Computed values

PBEsol gives a P atom occupying a S lattice site (site 3 of 3) in monoclinic MgCd₃S₃Se [Pm, no. 6] (substituted fraction x = 1/12) a substitution energy E_sub of 2.64 eV.